DFT results

Within transition-state theory on optB88-vdW//r2SCAN+rVV10, MoCl5 adsorbed on a full inhibitor layer of aniline (bound by aniline + OH* → C6H6N* + H2O; 4.6 per nm²) on HfO<sub>2</sub>(-111) (monoclinic, hydroxylated, terminal OH 2.3/nm², bridging OH 2.3/nm²) (at a gas pressure of 10 Pa, in a 1.31 nm² simulation cell) (remark: not checked against measurements; with estimated vibrations) is found to have a log10 of the equilibrium fractional coverage by the intact molecule, ignoring reactions (400 °C) of -8.0. Within transition-state theory on rev-vdW-DF2//r2SCAN+rVV10, bis(ethylcyclopentadienyl)ruthenium adsorbed on a full inhibitor layer of aniline (bound by aniline → C6H6N* + ½ H2; 3.5 per nm²), less one molecule per cell, on tungsten (110) surface with an ordered (2×1) oxygen adlayer in three-fold hollows at half-monolayer coverage (at a gas pressure of 10 Pa, in a 1.70 nm² simulation cell) (remark: not checked against measurements; with estimated vibrations) is found to have a log10 of the equilibrium fractional coverage by the intact molecule, ignoring reactions (250 °C) of -5.7. Within transition-state theory on rev-vdW-DF2//r2SCAN+rVV10, MoCl5 adsorbed on a full inhibitor layer of (dimethylamino)dimethyl(octyl)silane (bound by SiMe2(nOct)(NMe2) + H* → SiC10H23* + C2H7N; 2.8 per nm²), less one molecule per cell, on amorphous SiO<sub>2</sub> surface bearing 4.1 OH groups per nm² (at a gas pressure of 10 Pa, in a 1.45 nm² simulation cell) (remark: not checked against measurements; a better pose may have been missed; one patch of a glass that a learned potential made; the reference layer relaxed to a lower form; the slab has a lower form; with estimated vibrations) is found to have a log10 of the equilibrium fractional coverage by the intact molecule, ignoring reactions (400 °C) of -9.0. Tricarbonyl(trimethylenemethane)ruthenium adsorbed on a full inhibitor layer of isopropanol (bound by iPrOH → C3H7O* + ½ H2; 5.0 per nm²) on bare TiN(100) (1.78 nm² cell, gas at 10 Pa) was studied in transition-state theory on r2SCAN+rVV10 (remark: not checked against measurements; with estimated vibrations), where its log10 of the equilibrium fractional coverage by the intact molecule, ignoring reactions (250 °C) equals -10.0.